[r²SCAN with HSE06 band edges] Cr3Ge on an AlP(110) substrate (remark: this method failed its lab check): n-type barrier height = 0.68 eV, p-type barrier height = 1.58 eV